Within r2SCAN on HSE06 geometries, Be_C–Be_C in carbon [Fd-3m] (charge 0, spin 1, about C3v symmetry, nucleus: C with 4 C at 1.54 to 1.55 Å, 2.46 Å from the atom with the most spin, mean of 3 alike) is found to have a net spin on the atom (in its Voronoi cell) of 0.024 electrons.
Within r2SCAN on HSE06 geometries, the point defect Mn_Hf in hafnon (hafnium silicate) (charge +2, spin 5/2, about Cs symmetry, nucleus: Hf with 8 O at 2.07 to 2.34 Å, 3.37 Å from the atom with the most spin) is found to have a net spin on the atom (in its Voronoi cell) of 0.001 electrons.
The point defect Au_Si in zincblende Si0.5Ge0.5 (an ordered alloy, charge +1, spin 1, about C1 symmetry, nucleus: Ge with 3 Si at 2.38 to 2.42 Å and 1 Au at 2.50 Å, 2.5 Å from the atom with the most spin) was studied in r2SCAN on HSE06 geometries (remark: the ground state is unsure), where its net spin on the atom (in its Voronoi cell) equals 0.174 electrons.
Cl_C–Al_Si in 4H-silicon carbide (4H polytype, charge -1, spin 1/2, on the hexagonal site of C and the quasi-cubic site of Si, about C1 symmetry, nucleus: C with 4 Si at 1.83 to 1.90 Å, 1.83 Å from the atom with the most spin) was studied in r2SCAN on HSE06 geometries, where its net spin on the atom (in its Voronoi cell) equals 0.031 electrons.
Within DD-PBE0 on HSE06 geometries, Cu_i–N_O in monoclinic hafnium oxide (charge +1, spin 1/2, on the O site with 3 Hf at a mean 2.08 Å, about C1 symmetry, nucleus: Hf with 6 O at 2.05 to 2.25 Å, 1 N at 2.10 Å and 1 Cu at 2.52 Å, 2.52 Å from the atom with the most spin) is found to have a net spin on the atom (in its Voronoi cell) of 0.001 electrons.
F_i–Nb_Zr in monoclinic zirconia (charge -1, spin 1/2, about C1 symmetry, nucleus: Zr with 7 O at 2.05 to 2.30 Å, 3.38 Å from the atom with the most spin) was studied in DD-PBE0 on HSE06 geometries, where its net spin on the atom (in its Voronoi cell) equals 0.003 electrons.
Within hybrid DFT (HSE06), Sc on Hf's site next to interstitial H in HfZrO4 [Pc] (polar orthorhombic phase, Hf and Zr in alternate (001) planes, charge +1, spin 1/2, about C1 symmetry, nucleus: Sc with 7 O at 2.05 to 2.32 Å and 1 H at 2.28 Å, part of the defect, 2.15 Å from the atom with the most spin) is found to have a net spin on the atom (in its Voronoi cell) of -0.011 electrons, a net s spin on the atom (in its PAW sphere) of -0.002 electrons, a net p spin on the atom (in its PAW sphere) of -0.002 electrons and a net d spin on the atom (in its PAW sphere) of -0.012 electrons.
Interstitial Mo in α-Al2O3 [R-3c] (charge +1, spin 1/2, about Ci symmetry, nucleus: Al with 6 O at 1.83 to 2.00 Å, 2.85 Å from the atom with the most spin, mean of 2 alike) was studied in r2SCAN on HSE06 geometries, where its net spin on the atom (in its Voronoi cell) equals 0.004 electrons.
The point defect Au_Ti in antiferrodistortive strontium titanate (charge -2, spin 1/2, about C1 symmetry, nucleus: Au with 6 O at 2.09 to 2.33 Å, part of the defect and with the most spin) was studied in r2SCAN on HSE06 geometries (remark: this charge is never the stable one; some of the distortion may be the host's own), where its net spin on the atom (in its Voronoi cell) equals 0.515 electrons.
Within DD-PBE0 on HSE06 geometries, the point defect Re_Si in quartz (silica) [P3221] (charge +2, spin 1/2, about C2 symmetry, nucleus: Re with 4 O at 1.77 Å, part of the defect and with the most spin) is found to have a net spin on the atom (in its Voronoi cell) of 0.677 electrons.
Within r2SCAN on HSE06 geometries, the point defect Ag_Ti in rutile (titanium dioxide) (charge -2, spin 1/2, about C2h symmetry, nucleus: O with 2 Ti at 1.81 to 1.85 Å and 1 Ag at 2.30 Å, 2.3 Å from the atom with the most spin, mean of 2 alike) is found to have a net spin on the atom (in its Voronoi cell) of 0.025 electrons.
Au on Si's site next to interstitial Fe in diamond cubic Si [Fd-3m] (charge +1, spin 1, about Cs symmetry, nucleus: Fe with 9 Si at 2.42 to 2.86 Å and 1 Au at 2.59 Å, part of the defect and with the most spin) was studied in hybrid DFT (HSE06) (remark: may be spin-contaminated), where its net spin on the atom (in its Voronoi cell) equals 2.884 electrons, its net s spin on the atom (in its PAW sphere) equals 0.025 electrons, its net p spin on the atom (in its PAW sphere) equals 0.015 electrons and its net d spin on the atom (in its PAW sphere) equals 2.818 electrons.
Within r2SCAN on HSE06 geometries, the point defect Bi_Y in cubic yttrium oxide (charge +1, spin 1/2, on the Y site with 6 O at a mean 2.28 Å, about S6 symmetry, nucleus: Bi with 6 O at 2.25 to 2.26 Å, part of the defect and with the most spin) (remark: this charge is never the stable one) is found to have a net spin on the atom (in its Voronoi cell) of 0.177 electrons.
A vanadium atom occupying a Si lattice site in disilicon dinitride oxide [Cmc21] (charge -1, spin 1, about C1 symmetry, nucleus: Si with 1 O at 1.63 Å and 3 N at 1.68 to 1.74 Å, 3.06 Å from the atom with the most spin) was studied in DD-PBE0 on HSE06 geometries, where its net spin on the atom (in its Voronoi cell) equals 0.006 electrons.
Within r2SCAN on HSE06 geometries, N_Ge–C_Ge in diamond-cubic germanium (at the measured lattice, charge -2, spin 1/2, about C1 symmetry, nucleus: Ge with 3 Ge at 2.49 to 2.53 Å, with the most spin) (remark: probably depends on the cell's size) is found to have a net spin on the atom (in its Voronoi cell) of 0.179 electrons.
The point defect Mo_Al in 2H-aluminum nitride (charge +2, spin 1/2, about Cs symmetry, nucleus: Mo with 4 N at 1.88 to 1.95 Å, part of the defect and with the most spin) was studied in r2SCAN on HSE06 geometries, where its net spin on the atom (in its Voronoi cell) equals 0.749 electrons.